A Ge atom occupying an In lattice site in AlInN₂ (I4̄2d) (+1.2% biaxial strain in the (001) plane (indexed on the ordered cell), 1 in 8) was studied in PBEsol, where its substitution energy equals 0.79 eV.